GGA-PBEsol run on CdZnGa4O8 (F-43m), +2.4% uniaxial strain along [110] finished: effective mass of electrons = 0.21 m₀
LDA run on Na2NiO2 (Immm), +1% uniaxial strain along [100] (remark: without LO-TO splitting) finished: highest Γ-point phonon frequency = 614 1/cm
GGA-PBE run on B1 NaBr, +1% uniaxial strain along [001] finished: density ρ = 3.110 g/cm3, mean nearest-neighbour (NN) spacing = 3.005 Å, shortest Na–neighbor distance in the first coordination shell = 3.005 Å, first-shell Na bond distance (max.) = 3.041 Å, ⟨ε⊥⟩ = -0.196 %; vs experimental value: unstrained NaBr (NaCl structure, Fm-3m): density = 3.2 g/cm³
PBE+D3(BJ) run on Nb2WMoS8 (Pmm2), +1% uniaxial strain along [100] finished: unit cell dimension a = 3.265 Å, unit-cell parameter b = 11.93 Å, lattice constant c = 5.599 Å, density ρ = 5.498 g/cm3, mean nearest-neighbour (NN) spacing = 2.419 Å, shortest S–neighbor distance in the first coordination shell = 2.407 Å